1. hexagonal GaLaRh in No. 189: DFT-r2SCAN electronic density of states near the Fermi level (within about 0.2 eV) 0.796 states/eV per atom